First-principles data

crystal & symmetry & case & functional & remark & ionization potential [eV] \\
\hline
chalcopyrite MgN2Si & - & (110) surface plane & r2SCAN+rVV10 & - & 5.51 \\
HfS4Sr2 & I-42d & (110) surface plane & r2SCAN+rVV10 & - & 4.98 \\
AlCNSi & P3m1 & (11-20) surface plane & r²SCAN & - & 5.35 \\
LiN3Si2 & Cmc2_1 & (110) surface plane & r²SCAN & - & 5.68 \\
F6TiV & Fm-3m & (100) surface plane & r²SCAN & - & 5.16 \\
wurtzite-derived Mg2SbN3 & Cmc21 & (100) surface & r²SCAN & - & 5.06 \\
SrI2-type CaCl2 & - & (211) surface plane & r²SCAN & - & 7.50 \\
AgHg6InSi4O4F24 & C2 & (100) surface & r²SCAN & - & 8.27 \\
F5FeMn & P2_1/c & (10-2) surface plane & r2SCAN+U & - & 6.93 \\
MnO2 & Pbcn & (110) surface plane & r2SCAN+U & - & 7.28 \\
TeO2 & P21/c & (10-1) surface & r2SCAN+D4 & - & 6.07 \\
BrSi & P-3m1 & (0001) surface plane & r²SCAN & - & 5.63 \\
N4Si3 & Imma & (120) surface plane & r²SCAN & - & 5.77 \\
Cr2F15LiRe2 & P6_322 & (0001) surface plane & r2SCAN+U & - & 5.49 \\
IInO3Sr2 & P4/nmm & (001) surface plane & r2SCAN+rVV10 & - & 6.69 \\
Cu2Ni3O5 & C2/m & (101) surface plane & r2SCAN+U & - & 5.02 \\
Al6La6O35Sr9Tc4 & Immm & (101) surface plane & r²SCAN & - & 4.82 \\
GeS4Si & I-4 & (100) surface plane & r²SCAN & - & 6.31 \\
Mn2O4Si & Pnma & (010) surface plane & r2SCAN+U & - & 4.52 \\
beta-H3KSi & - & (210) surface plane & r²SCAN & - & 4.26 \\
FeInO3 & Pnma & (121) surface plane & r²SCAN & - & 5.92 \\
GeO2 & C2/m & (100) surface & r²SCAN & - & 8.84 \\
HgCd4S5 & I-4 & (120) surface & r2SCAN+rVV10 & - & 6.13 \\
NaS2Sm & R-3m & (10-14) surface plane & r²SCAN & 4f levels left out & 5.30 \\
Cl6HgRe & P-31c & (0001) surface plane & r2SCAN+rVV10 & - & 6.93 \\
Sr2PdO3 & Immm & (001) surface & r2SCAN+rVV10 & - & 3.01 \\
MnN4Th2 & I4/mmm & (001) surface plane & GGA-PBEsol & - & 3.19 \\
Cd4Hg3I2Te6 & Cm & (010) surface plane & r2SCAN+rVV10 & - & 5.49 \\
GaO12SbTi4 & Immm & (100) surface plane & r²SCAN & - & 7.77 \\
orthorhombic FeNdO3 & - & (112) surface plane & r2SCAN+U & 4f levels left out & 5.81 \\
Nb2O3 & R-3 & (10-11) surface plane & r²SCAN & - & 4.57 \\
AsLaMnTe & Pmmn & (001) surface plane & r2SCAN+rVV10 & - & 5.44 \\